| compound | space group | functional | mean density of states in a window of roughly ±0.2 eV centred on E$_F$ [states/eV per atom] |
|---|---|---|---|
| CdZrO3 | Pm-3m | LAK | 0.193 |